First-principles data

InMg$_5$ [P-62m] / r2SCAN meta-GGA / reflectance (450 nm) 89 % / reflectance (550 nm) 89 % / reflectance (633 nm) 89 % / reflectance (650 nm) 89 %
Nb$_2$TaZr [P4/mmm] / r2SCAN meta-GGA / reflectance (450 nm) 49 % / reflectance (550 nm) 49 % / reflectance (633 nm) 63 % / reflectance (650 nm) 66 %
RuUH$_5$ [Immm] / r2SCAN meta-GGA / reflectance (450 nm) 29 % / reflectance (550 nm) 26 % / reflectance (633 nm) 38 % / reflectance (650 nm) 39 %
Pd$_5$GeBi [P4/mmm] / r2SCAN meta-GGA / reflectance (450 nm) 56 % / reflectance (550 nm) 58 % / reflectance (633 nm) 62 % / reflectance (650 nm) 62 %
AlHf$_4$N$_2$ [Cmcm] / r2SCAN meta-GGA / reflectance (450 nm) 46 % / reflectance (550 nm) 47 % / reflectance (633 nm) 52 % / reflectance (650 nm) 52 %
Bi$_4$Pd$_5$ [I4/m] / r2SCAN meta-GGA / reflectance (450 nm) 57 % / reflectance (550 nm) 61 % / reflectance (633 nm) 62 % / reflectance (650 nm) 63 %
BiY$_2$Sb [R-3m] / r²SCAN+rVV10 / reflectance (450 nm) 39 % / reflectance (550 nm) 40 % / reflectance (633 nm) 40 % / reflectance (650 nm) 40 %
Mo$_3$WNb$_4$ [P4/mmm] / r2SCAN meta-GGA / reflectance (450 nm) 57 % / reflectance (550 nm) 53 % / reflectance (633 nm) 57 % / reflectance (650 nm) 59 %
Zn$_3$ReZr$_4$ [P4/mmm] / r2SCAN meta-GGA / reflectance (450 nm) 52 % / reflectance (550 nm) 51 % / reflectance (633 nm) 52 % / reflectance (650 nm) 52 %
Mg8In5Ga [I-4] / r2SCAN meta-GGA / reflectance (450 nm) 83 % / reflectance (550 nm) 83 % / reflectance (633 nm) 83 % / reflectance (650 nm) 83 %
Pd$_4$Hf$_2$ScGe$_4$ [Immm] / r2SCAN meta-GGA / reflectance (450 nm) 51 % / reflectance (550 nm) 48 % / reflectance (633 nm) 50 % / reflectance (650 nm) 50 %
Zn$_2$Pt$_7$Ca$_3$ [R-3m] / r2SCAN meta-GGA / reflectance (450 nm) 57 % / reflectance (550 nm) 58 % / reflectance (633 nm) 60 % / reflectance (650 nm) 60 %
SrLa2Rh [P63/mmc] / r2SCAN meta-GGA / reflectance (450 nm) 43 % / reflectance (550 nm) 43 % / reflectance (633 nm) 49 % / reflectance (650 nm) 50 %
Ga$_2$ZnPdBa [I-4m2] / r2SCAN meta-GGA / reflectance (450 nm) 49 % / reflectance (550 nm) 53 % / reflectance (633 nm) 63 % / reflectance (650 nm) 63 %
Ni$_4$ZrY [F-43m] / r2SCAN meta-GGA / reflectance (450 nm) 54 % / reflectance (550 nm) 65 % / reflectance (633 nm) 70 % / reflectance (650 nm) 70 %
ZnZr$_2$Mg [Cm] / r2SCAN meta-GGA / reflectance (450 nm) 53 % / reflectance (550 nm) 57 % / reflectance (633 nm) 57 % / reflectance (650 nm) 56 %